Computed values

Task: estimate the RPBE ΔSCF on r2SCAN+rVV10 geometries result for a C atom (bonded to 2 H, N and C; C-N 1.46 Å, C-C 1.53 Å; one of 3 alike) of intact adsorbed Hf(NEtMe)4 on Ru(0001), with a quarter layer of O in hcp hollows (2×2) (coverage 0.57 per nm²) (remark: not checked against measurements; the hole is probably overscreened in this small cell; a charge-transfer final state, so the main line may lie higher).
Answer: core-level C 1s binding-energy shift (relative to C bonded to 2 H, N and C in gaseous Hf(NEtMe)4, after adding the adsorbate-free surface's work function) 0.40 eV

Task: estimate the rev-vdW-DF2 result for HCN adsorbed on Si-terminated tetragonal WSi2(112) precovered with 14.5 Si per nm² (1.24 nm² cell) (remark: an adsorbed state may be short-lived; the search may have missed a lower arrangement of the layer).
Answer: net Bader charge on the adsorbate -1.33 e, work function change on adsorption -0.09 eV and highest harmonic wavenumber of the adsorbate 2880 cm-1

Q: What does DD-PBE0 on HSE06 geometries give for a complex of an aluminum vacancy defect and hafnium on the aluminum site (Vac_Al–Hf_Al) in sapphire (Al2O3) (charge +2, spin 2, about C1 symmetry, nucleus: O with 3 Al at 1.89 to 1.96 Å, 3.22 Å from the atom with the most spin) (remark: the ground state is unsure)?
A: The isotropic ¹⁷O hyperfine coupling a is -14.4 MHz, the axial ¹⁷O hyperfine coupling b (A∥ = a + 2b) is -31.9 MHz, the quadrupole coupling eQVzz/h of ¹⁷O is -13.9 MHz and the net spin on the atom (in its Voronoi cell) is 0.835 electrons.

Task: estimate the PBEsol on r2SCAN geometries result for Ti-site Pd at the energy barrier top for 1/2[1-10] shear on (110) in cubic TiN in #225 (remark: not checked against measurements; the defect leaves one of the sites that were tried; a lower structure may be missing).
Answer: segregation energy (on the site near the fault that is lowest in r2SCAN, but not in this method, negative if bound) -1.602 eV

Task: estimate the r²SCAN result for one extra Cd atom in cubic RuSi in #221 (on a Si site, having kicked out the Si atom).
Answer: magnetic moment of Cd 0 μB, relaxation volume 30.7 Å³, shortest Cd-Ru distance 2.67 Å and shortest Cd-Si distance 2.71 Å

Q: What does r²SCAN give for a complex of magnesium on the silicon site and hafnium on the silicon site (Mg_Si–Hf_Si) in beta-Si3N4 (spin state with total moment 0 μB for defect charge 0 and 1 μB for defect charge -1) (remark: such energies were too low in their lab check)?
A: The vertical emission energy if radiative (electron capture at charge 0) is 1.49 eV and the vertical photoionization energy (hole release from charge 0) is 3.50 eV.

Task: estimate the RPBE at r2SCAN's lattice result for a complex of nitrogen on the oxygen site and indium on the tin site (N_O–In_Sn) in rutile SnO2 (charge +4, C1 symmetry, local vibrational mode: the 2nd highest of 4, mainly a stretch of O-N) (remark: its lab check passed, but had no case like this).
Answer: harmonic wavenumber 1129 cm-1

Task: estimate the r2SCAN-D4//ωB97X-D3(BJ) result for the gas-phase dissociative ionization e⁻ + Sc(OEt)3 → Sc(OEt)2⁺ + OEt + 2 e⁻ (remark: not checked against measurements; a structure keeps a stray imaginary mode).
Answer: thermochemical threshold energy at 0 K 10.15 eV

Task: estimate the r²SCAN result for a Ga atom (with a share of the trapped electrons; neighbours O at 1.88, 1.90 and 1.93 Å; nearest metal Ga at 2.59 Å; 1.49 Å from the defect) at an O vacancy with one H 2.8 Å away (charge -1; as H on metal; the missing O was bonded to 2 Ga and 1 Zn; the metals nearest to the vacant site are Ga at 1.5 Å, Ga at 1.5 Å, Zn at 2.6 Å, Ga at 3.5 Å and Zn at 3.5 Å) in Ga-Zn-O in the amorphous phase (Ga:Zn at. ratio 2:1) (remark: not checked against measurements; a learned potential made the glass; metals trap two of the electrons; without the cell's charged background, about 0.2 eV higher per unit of positive charge; with the core hole its sign may differ).
Answer: initial-state Ga 1s binding-energy shift (relative to its element's mean in the defect-free film) 0.01 eV and initial-state Ga 1s binding-energy shift (relative to the same atom without the defect) 0.10 eV

Task: estimate the r2SCAN+rVV10 result for polar orthorhombic (Pca21) Hf0.5Zr0.5O2 with Ce on 12.5% of the cation sites ((111) film at +2% biaxial strain, one quasi-random Hf14Zr14Ce4O64 cell, uniform polarization reversal through the tetragonal structure).
Answer: mean travel of the anions relative to the cations 0.488 Å and effective charge of an anion over its travel -1.93 e

Task: estimate the HSE06 on r2SCAN geometries result for a Ga atom (bonded to 4 O; 2.74 Å from the defect) at an O vacancy with one H 3.4 Å away (charge -1; as H on metal; the missing O was bonded to 1 Ga and 2 Zn; the metals nearest to the vacant site are Zn at 1.6 Å, Zn at 1.7 Å, Zn at 2.1 Å, Zn at 2.2 Å and Zn at 3.3 Å) in amorphous 1:1:4 indium-gallium-zinc oxide (remark: such values missed their lab check; a learned potential made the glass; it may ionize in a larger cell; metals trap two of the electrons, and in HSE06 such forms are almost never as stable as charge +1; includes a lasting rearrangement of the glass).
Answer: quadrupole coupling C_Q of ⁷¹Ga 9.1 MHz

Task: estimate the optB88-vdW//rev-vdW-DF2 result for the reaction Ir(EtCp)* → Ir(cyclo[C(CH2CH2)CHCHCHCH])* + H* on Ir(100) (remark: this method puts whole depositions too far uphill; an adsorbate's ring lies on the surface, and has nearly left its metal).
Answer: reaction energy (each species adsorbed separately) -0.36 eV

Q: What does ωB97M-V/C-PCM//B3LYP-D4 give for the aqueous cleavage of the Si-Ge bond of SiH2(GeH3)-GeH3 (a cluster model of SiGe) by water (4 further explicit waters, in pure water, direct path with no adduct) (remark: this method missed its lab check; ωB97M-V's barriers for Ge and SiGe are far above those from measured etch rates)?
A: The Gibbs energy barrier at 25 °C (largest rise from the reactants or any minimum reached first) is 130.6 kJ/mol and the log10 of the Eyring rate per bond in s⁻¹ (25 °C, in pure water) is -10.1.

Q: What does TASK on r2SCAN geometries give for ZnSe (F-43m) with Li on 3.12% of the Zn sites (6.9×10²⁰ cm⁻³) (periodic array of neutral dopants, at the undoped r2SCAN lattice, no spin-orbit coupling) (remark: not checked against measurements)?
A: The shift of the valence band edge on doping (aligned at the host's cores) is 0.043 eV, the spectral weight kept by the valence band edge is 98 %, the share of the valence band edge on Li is 0.3 %, the shift of the conduction band edge on doping (aligned at the host's cores) is 0.099 eV, the spectral weight kept by the conduction band edge is 97 % and the share of the conduction band edge on Li is 0.2 %.

Q: What does RPBE give for Cl diffusion along the Mo(110)/N-terminated WC-type TaN(0001) coincidence interface (commensurate 15:14 interface supercell, rotated 0.4°, TaN strained 1.4%/-0.7%) (remark: the same calculation in r2SCAN missed its lab check; an idealized interface)?
A: The segregation energy from its most stable site in bulk Mo (negative if bound) is -1.34 eV.

Q: What does r2SCAN+rVV10 give for a freestanding corundum-type Ga2O3 (α phase, R-3c) nanosheet with (10-10) faces and a thickness of 13 cation layers (indices defined for lattice constants 5.0, 5.0, 13.4 Å, nothing adsorbed) (remark: not checked against measurements)?
A: The mean bond length of O bound to 2 cations (at the surface) is 1.82 Å, the mean Bader charge of O bound to 2 cations (at the surface) is -1.22 e, the mean bond length of O bound to 3 cations (at the surface) is 1.96 Å, the mean Bader charge of O bound to 3 cations (at the surface) is -1.22 e, the mean bond length of O bound to 4 cations (at the surface) is 1.96 Å and the mean Bader charge of O bound to 4 cations (at the surface) is -1.33 e.

Q: What does r²SCAN give for hexagonal Ti2AlN(10-10) surface in #194 (MAX-phase structure, 15.5 Å slab, relaxed in the 1×1 cell, a corrugated cut whose sides interlock by 0.86 Å, with Al outermost on both sides, for the N atom 1.43 Å below the outermost atom)?
A: The outward displacement from the bulk site is 0.07 Å, the lateral displacement from the bulk site is 0.07 Å, the Bader charge is -1.79 e and the shortest N-Ti distance is 2.031 Å.

Task: estimate the LAK on r2SCAN geometries result for an O atom (bonded to 3 Ga; 2.29 Å from the defect) at interstitial H (charge +1; as a hydroxyl; nearest metals Ga at 2.4 Å, Ga at 2.4 Å, Ga at 2.8 Å, Zn at 2.9 Å and Ga at 3.0 Å) in amorphous 1:4:1 indium-gallium-zinc oxide (remark: such values missed their lab check; a learned potential made the glass).
Answer: quadrupole coupling C_Q of ¹⁷O 4.64 MHz

Task: estimate the rev-vdW-DF2 result for SiH2I2 adsorbed on Si-terminated PtSi(011) (axes b < a < c) precovered with 10.1 F per nm² (1.58 nm² cell) (remark: this method missed its lab check on clean surfaces; the surface itself rearranges; the layer rearranges into a lower form than its reference; an adsorbed state may be short-lived; it may split as it lands; the layer has a lower arrangement that the search missed; may include a further rebuilding of the surface; it binds differently on the clean surface).
Answer: change in adsorption energy from the clean surface (positive if weaker) 0.18 eV

Task: estimate the binary-encounter-Bethe (BEB) theory on G0W0 levels//ωB97X-D3(BJ) result for gaseous GeMe3(OH) (name: hydroxytrimethylgermane) (remark: this method missed its lab check).
Answer: peak total electron-impact ionization cross section 15.1 Å²

Q: What does HSE06 give for C_N near the Al2O3/GaN(0001) interface (Al2O3/GaN interface 1, gallium-polar (0001) orientation of the GaN, 4.1 Å into the GaN) (remark: one site in one model; this method missed its lab check)?
A: The transition level above valence band of GaN (+1/0) is 0.07 eV and the transition level above valence band of GaN (0/-1) is 0.74 eV.

Q: What does LAK on r2SCAN geometries give for an In atom (bonded to 6 O at 2.10 to 2.44 Å) in amorphous form of In2O3 (pristine, quenched model 5) (remark: such values missed their lab check, which had only other elements; a learned potential made the glass)?
A: The quadrupole coupling C_Q of ¹¹⁵In is 151 MHz.

Task: estimate the DD-r2SCAN result for magnesium on the boron site (Mg_B) in h-BN (spin state with total moment 2 μB for defect charge +1 and 1 μB for defect charge 0) (remark: it has rearranged away from the named sites; such values missed their lab check).
Answer: relaxation energy (charge +1, from the geometry of charge 0) 0.61 eV, Huang Rhys factor (charge +1, from the geometry of charge 0) 11, effective phonon energy (charge +1, along the +1/0 configuration coordinate) 47 meV, relaxation energy (charge 0, from the geometry of charge +1) 0.69 eV, Huang Rhys factor (charge 0, from the geometry of charge +1) 11 and effective phonon energy (charge 0, along the +1/0 configuration coordinate) 54 meV

Q: What does LAK on r2SCAN geometries give for an H atom (neighbours Zn at 1.63 Å (which has 4 O), Zn at 1.71 Å (4 O); nearest O at 2.35 and 2.51 Å) at an O vacancy with one H 2.1 Å away (charge -1; as H on metal; the missing O was bonded to 2 In and 2 Zn; the metals nearest to the vacant site are Zn at 1.7 Å, In at 2.0 Å, Zn at 2.3 Å, In at 2.6 Å and Zn at 2.6 Å) in In-Zn-O in the amorphous phase (In:Zn at. ratio 1:3) (remark: such values missed their lab check, which had only other elements; a learned potential made the glass; it may ionize in a larger cell; metals trap two of the electrons, and in HSE06 such forms are almost never as stable as charge +1)?
A: The quadrupole coupling C_Q of ²H is 0.090 MHz and the field-gradient asymmetry η is 0.10.

Q: What does PBEsol give for B1-phase GaN with Li occupying 4.17% and Ta occupying 4.17% of cation sites (σ = 0, single SQS configuration, Ga44Li2Ta2N48) (remark: not checked against measurements)?
A: The lattice constant a is 4.236 Å.

Q: What does LAK with a full core hole on r2SCAN geometries give for an O atom (neighbours In at 2.05 Å (which has 5 O), In at 2.07 Å (6 O), In at 2.08 Å (5 O)) in amorphous 5:1:6 indium-gallium-zinc oxide (defect-free, melt-quenched sample 5, broadened by 1 eV, energy scale aligned to the experimental peak of ZnO) (remark: not checked against measurements; a learned potential made the glass)?
A: The peak cross-section of the O K-edge absorption (1st of 3 peaks) is 0.79 Mb, the peak cross-section of the O K-edge absorption (2nd of 3 peaks) is 0.63 Mb and the peak cross-section of the O K-edge absorption (3rd of 3 peaks) is 0.65 Mb.

Task: estimate the PW6B95-D3(BJ)//ωB97X-D3(BJ) result for the gas-phase protolysis TaCp(CO)4 + HI → TaI(CO)4 + CpH (remark: the same calculation in ωB97M-V missed its lab check on transition metals' reaction enthalpies).
Answer: reaction enthalpy at 298 K 99.6 kJ/mol

Q: What does r2SCAN ΔSCF on r2SCAN+rVV10 geometries give for an N atom (bonded to 2 C and Hf; one of 2 alike) of intact adsorbed Hf(NMe2)4 on hydroxyl-covered monoclinic HfO2(001) with a bridging OH density of 7.6 × 10¹⁴ cm⁻² (coverage = 0.95/nm2) (remark: not checked against measurements; at best metastable, as a reacted form is lower)?
A: The core-level N 1s binding-energy shift (relative to N bonded to 2 C and Hf in gaseous Hf(NMe2)4) is -0.30 eV, the initial-state part of the N 1s shift (relative to N bonded to 2 C and Hf in gaseous Hf(NMe2)4) is 0.60 eV and the final-state (screening) part of the N 1s shift (relative to N bonded to 2 C and Hf in gaseous Hf(NMe2)4) is -0.90 eV.

Q: What does r2SCAN+rVV10 with HSE06 band edges give for silver in an interstitial position (Ag_i) in wurtzite CdSe in #186 (remark: a lower state may be missing)?
A: The highest stable charge is 1 e and the lowest stable charge is 0.00 e.

Task: estimate the optB86b-vdW on r2SCAN geometries result for gold diffusing by the vacancy mechanism in orthorhombic TiSi2 in #63 (on the Si site, paired with a V_Si, axes a < c < b) (remark: not checked against measurements; activation energies built on it missed their lab check).
Answer: migration barrier (within the (010) plane) 0.91 eV, upper bound on the migration barrier (in all three dimensions) 2.24 eV and top of the highest hop in which the guest moves (above the lowest guest-vacancy pair) 0.91 eV

Q: What does HSE06 give for Ti on In's site in InAl3P4 in P-43m (an ordered alloy)?
A: The distance from the Ti atom to its nearest neighbour, P (charge +1) is 2.39 Å, the displacement of the Ti atom from the lattice site (charge +1) is 0.02 Å, the distance from the Ti atom to its nearest neighbour, P (charge 0) is 2.45 Å, the displacement of the Ti atom from the lattice site (charge 0) is 0.01 Å, the distance from the Ti atom to its nearest neighbour, P (charge -1) is 2.49 Å and the displacement of the Ti atom from the lattice site (charge -1) is 0.01 Å.

Task: estimate the DD-RSH-CAM result for Zr on Nb's site in B-Nb2O5 in C2/c (remark: a charge may not be stable; this method missed its lab check on levels).
Answer: classical barrier to nonradiative capture (electron capture at charge 0) 0.33 eV